Calculated properties

When a neutral S interstitial in Cd2Zn3S3Se2 (space group Imm2) (30-atom cell, from the pure elements) is calculated with r²SCAN, the ΔE<sub>f</sub> is 1.53 eV.
We ran HSE06+D3(BJ) on the neutral V<sub>Te</sub> defect (site 1 of 2) in rhombohedral TaTe<sub>2</sub>H (space group R3m) (28 atoms per supercell, pure elements as reference) (remark: doubtful: it includes the strain energy of another functional's geometry) and found that its ΔE<sub>f</sub> is 3.03 eV.
When a neutral Ga interstitial in MgGa12 (space group Im-3) (26-atom cell, Mg-rich) is calculated with r²SCAN, the ΔE<sub>f</sub> is 0.63 eV.
We ran r²SCAN+SOC on the neutral Au<sub>i</sub> defect in tetragonal Sr<sub>2</sub>AuBi (space group P4/mmm) (32 atoms per supercell, pure elements as reference) (remark: doubtful: it includes the strain energy of another functional's geometry) and found that its ΔE<sub>f</sub> is -0.44 eV.
We ran MACE-MPA-0 (machine-learned potential) on the neutral V<sub>In</sub> defect (site 1 of 2) in orthorhombic Co<sub>3</sub>Ni<sub>3</sub>In<sub>2</sub> (space group Amm2) (32 atoms per supercell, pure elements as reference) and found that its ΔE<sub>f</sub> is 2.41 eV.
When the neutral H<sub>i</sub> defect in trigonal Ca<sub>2</sub>PbI<sub>6</sub> (space group P-31m) (27 atoms per supercell, pure elements as reference) is calculated with r²SCAN+rVV10, the ΔE<sub>f</sub> is 2.10 eV.
We ran r²SCAN on the neutral V<sub>Ge</sub> defect (next to 6 Se) in trigonal Sn<sub>2</sub>Ge<sub>2</sub>S<sub>3</sub>Se<sub>5</sub> (space group P3m1) (36 atoms per supercell, pure elements as reference) (remark: doubtful: it includes the strain energy of another functional's geometry) and found that its ΔE<sub>f</sub> is 2.96 eV.
When the neutral V<sub>Ag</sub> defect (site 6 of 6) in monoclinic Pt<sub>5</sub>Ag<sub>6</sub> (space group Cm) (Ag-rich environment, 33 atoms per supercell) is calculated with r²SCAN, the ΔE<sub>f</sub> is 0.85 eV.